InAsSe3 (Cmc21)
functional: r2SCAN+rVV10
formation energy: -0.4 eV/atom

Ca2Ge3O8 (C2/m)
functional: HSE
formation energy: -2.2 eV/atom

ScCuGe (P-62m)
functional: r2SCAN+rVV10
formation energy: -0.7 eV/atom

Ba8Zn7Tc(CO3)8F16 (P-6)
functional: PBE0
formation energy: -2.4 eV/atom

Ag2Ga2TeS3 (C2)
functional: r²SCAN
formation energy: -0.5 eV/atom

PrInTe2 (R-3m)
functional: r2SCAN+rVV10
formation energy: -1.2 eV/atom

LiMn(CO3)2 (P-1)
functional: r2SCAN+rVV10
formation energy: -1.8 eV/atom

MnNb2O6 (Pbcn)
functional: r2SCAN+rVV10
formation energy: -2.8 eV/atom

BaZnBi2 (I4/mmm)
functional: GGA-PBEsol
formation energy: -0.5 eV/atom

Ni8Si2P (C2/m)
functional: r²SCAN
formation energy: -0.4 eV/atom

Mn31WN32 (I4/mmm)
functional: r²SCAN
formation energy: -0.6 eV/atom

Ag2SnTe2Se (Cmc21)
functional: r²SCAN
formation energy: -0.2 eV/atom

Ti6Ga2C (P-3m1)
functional: GGA-PBEsol
formation energy: -0.5 eV/atom

VS2Cl2 (P-1)
functional: r2SCAN+D4
formation energy: -1.1 eV/atom

Ag8Cd4PdGe3Te12Se4 (Cm)
functional: r2SCAN+rVV10
formation energy: -0.2 eV/atom

Cu3Au4 (I4/mmm)
functional: r²SCAN
formation energy: 0.0 eV/atom